Calculated properties

Compound, Case, Method, Remark, "log10 of the uptake rate ratio, TiN(100) versus SiO2, 150 °C"
bare TiN(100) versus amorphous SiO2 with 4.1 OH per nm², "initial uptake of tricarbonyl(trimethylenemethane)ruthenium after the inhibitor hexafluoroacetylacetone (enol) (100 Pa; a full layer wherever it stays), precursor at 10 Pa", transition-state theory on r2SCAN+rVV10 (no better than guessing on published processes), "this method missed its lab check on sticking probabilities; first steps on ideal surfaces, not a film's selectivity; one patch of a glass that a learned potential made; the reference surface relaxed to a lower form; the slab has a lower form; this approach missed its lab check on selectivity; uptake on TiN(100) may be too low", -37.4